Computed values

HSE06 on r2SCAN geometries predicts that an In atom (bonded to 6 O at 2.14 to 2.27 Å) in amorphous In-Ga-Zn oxide (In:Ga:Zn = 1:4:1) (defect-free, quenched sample 1) (remark: such values missed their lab check, which had only other elements; a learned potential made the glass) has a quadrupole coupling constant C_Q of ¹¹⁵In of 98 MHz.
LAK on r2SCAN geometries gives an In atom (bonded to 6 O at 2.08 to 2.56 Å) in a-InGaZnO (In:Ga:Zn = 2:1:1) (quenched, defect-free, sample ID 4) (remark: such values missed their lab check, which had only other elements; a learned potential made the glass) a quadrupole coupling constant C_Q of ¹¹⁵In of -187 MHz.